Simulation summary

[RPBE//rev-vdW-DF2] SiH2N(C(CH3)(NCH(CH3)2))(CH(CH3)2) adsorbed on Ni-terminated δ-Ni2Si(100) (axes b < a < c) (remark: the same calculation in rev-vdW-DF2 missed its lab check): formation energy (against CH4(g), NH3(g), SiH4(g) and H2(g)) = 7.40 eV
[HSE] N_O defect in a-In-Ga-O (In/Ga = 1/5), O site, pre-defect bonds 1.83/1.85 Å to Ga and 2.13 Å to In, EF = EC, vs. ½N₂ and ½O₂ (remark: a learned potential made the glass; not checked against measurements, and a related check on crystals missed; one site in one model): formation energy (charge +1) = 6.35 eV, formation energy (charge -1) = 3.56 eV
[RPBE//rev-vdW-DF2] CH₂ adsorbate on a Si/Ti-terminated (131) slab of C54-type TiSi₂ (bulk axes a < b < c) (remark: the same calculation in rev-vdW-DF2 missed its lab check): formation energy (against CH4(g) and H2(g)) = 0.86 eV
[r²SCAN] an O vacancy near the interface of SiO2 on the polar faces of GaN, 2.7 Å into the amorphous SiO2 from interface 2, the N face, (000-1), of GaN against SiO2, at a site bonded to 2 Si, Fermi level at the VBM of GaN, against O2 molecules (remark: one site in one model; not checked against measurements): formation energy (charge +1) = 3.90 eV, formation energy (charge 0) = 5.85 eV
[optB88-vdW//rev-vdW-DF2] OH adsorbed on Rh(111) already carrying 9.9 O adatoms per square nanometre, periodic surface cell of 1.01 square nanometres (remark: the same calculation in rev-vdW-DF2 missed its lab check on clean surfaces; the layer rearranges into a higher form than its reference, and a lower one may exist; the search may have missed a lower arrangement of the layer): formation energy (against H2O(g) and H2(g)) = 0.81 eV, change in adsorption energy from the clean surface (positive if weaker) = 0.86 eV
[HISS] N on O's site in amorphous In-Zn oxide (In:Zn = 1:5), at an O site originally bonded to Zn at 1.94 Å, Zn at 1.94 Å, Zn at 2.03 Å, Zn at 2.14 Å, Fermi level at the conduction band minimum, against ½N2 and ½O2 (remark: a learned potential made the glass; not checked against measurements, and a related check on crystals missed; one site in one model): formation energy (charge +1) = 6.35 eV, formation energy (charge -1) = 4.43 eV
[optB88-vdW//rev-vdW-DF2] SiH₃SiH₂SiH₂ on Si-terminated Mo₃Si(110) (remark: the same calculation in rev-vdW-DF2 missed its lab check; an adsorbate has partly split): formation energy (against SiH4(g) and H2(g)) = -1.69 eV
[HISS] self-trapped holes (a peroxide at charge +2) in amorphous In-Ga oxide (In:Ga = 2:1), on atoms within a few Å of an O site at the top of the valence band, originally bonded to In at 2.06 Å, In at 2.10 Å, In at 2.28 Å, Fermi level at the conduction band minimum, against the perfect film (remark: a learned potential made the glass; not checked against measurements, and a related check on crystals missed; one site in one model): formation energy (charge +2) = 3.56 eV
[HSE] O-site F dopant in a-InGaZnO₄, O site, pre-defect bonds 1.83/1.85 Å to Ga and 1.96 Å to Zn, EF = EC, vs. ½F₂ and ½O₂ (remark: a learned potential made the glass; not checked against measurements; one site in one model): formation energy (charge +1) = -0.21 eV
[HSE] Cl at an interstitial site in amorphous In-Ga-Zn oxide (In:Ga:Zn = 3:1:1 at. ratio), site where the -1 charge state is a chloride anion, Cl coordinated to three In atoms at 2.60, 2.65 and 2.85 Å, EF at the conduction band edge, with respect to 1/2 Cl₂ (remark: a learned potential made the glass; not checked against measurements; one site in one model): formation energy (charge -1) = -0.60 eV
[rev-vdW-DF2] SiClCH3 adsorbed on Cu(111) (remark: this method missed its lab check): formation energy (against CH4(g), SiH4(g), HCl(g) and H2(g)) = -1.03 eV
[DD-PBE0] substitutional N at the O site in a-InGaZnO with In:Ga:Zn = 4:2:3, EF = EC, μ = ½E(N₂) and ½E(O₂), site with original d(O–Ga) = 1.85 Å, d(O–Zn) = 1.87 Å, d(O–In) = 2.14 Å (remark: a learned potential made the glass; not checked against measurements, and a related check on crystals missed; one site in one model): formation energy (charge +1) = 5.82 eV, formation energy (charge -1) = 3.68 eV
[r2SCAN+rVV10//rev-vdW-DF2] CH2CHCH adsorbed on Co/Si-terminated CoSi2(110) (remark: the same calculation in rev-vdW-DF2 missed its lab check): formation energy (against CH4(g) and H2(g)) = 2.35 eV
[rev-vdW-DF2] SiH on MnP-type RhSi(011), Si-terminated, in the b < a < c axis setting (remark: this method missed its lab check): formation energy (against SiH4(g) and H2(g)) = -0.63 eV
[HSE06 (relaxed in HSE06)] N_O defect in a-In-Ga-O (In/Ga = 1/1), O site with Ga–O = 1.83 Å and In–O = 2.11, 2.16 Å before defect formation, EF = E_CBM, chemical potentials from ½N₂ and ½O₂ (remark: a learned potential made the glass; not checked against measurements, and a related check on crystals missed; one site in one model): formation energy (charge +1) = 5.46 eV, formation energy (charge 0) = 4.58 eV, formation energy (charge -1) = 3.81 eV
[RPBE//rev-vdW-DF2] MoCp(NH) adsorbed on Mo/N-terminated β-Mo2N(001) (remark: the same calculation in rev-vdW-DF2 missed its lab check): formation energy (against Mo(s), CH4(g), NH3(g) and H2(g)) = 5.62 eV